Simulation summary

YIrGe2 in Immm by r²SCAN => formation energy per atom -0.88 eV/atom
CrF2I2Rb in No. 123 by r²SCAN with spin-orbit coupling in second variation => orbital magnetic moment of the most magnetic atom (r2SCAN) 0.031 Bohr magnetons
beta-B4CaO7 by G0W0 with the Bethe-Salpeter equation (from r²SCAN) => G0W0-BSE energy of the first direct exciton 9.74 eV, calculated electron–hole binding energy counted in the optical gap E_opt 1.29 eV
half-Heusler MgPtSn by r²SCAN => volume 20.8 A^3/atom
ClGaS in No. 109 by PBE => volume 25.9 A^3/atom
Mo6Co7 in R-3m by PBE => magnetic moment 0.16 μB per atom
Mn2GeO6 in P-31m by r²SCAN => magnetic moment 0.00 μB per atom
LiS3Ta in No. 62, spin polarisation off by r²SCAN => volume 20.5 A^3/atom